{"compound": "SiWO5", "space_group": "Pm", "method": "GGA-PBEsol", "calculated band-gap energy [eV]": 2.66}
{"compound": "1T-titanium disulfide", "system": "-1% biaxial strain in the (0001) plane", "method": "GFN1-xTB (tight binding)", "remark": "doubtful: it relaxed to a cell whose proportions differ from the given one's by over 8%", "frequency of the lowest Γ-point optical mode (negative values denote imaginary frequencies) [cm-1]": 229.7}
{"compound": "t-zirconia", "system": "+1.12% shear strain between [110] and [001]", "method": "GGA-PBE", "conduction-band effective mass [mₑ]": 0.81}
{"compound": "NiPtFePd", "space_group": "No. 47", "method": "GGA-PBE", "cell volume per atom [Å³/atom]": 13.7}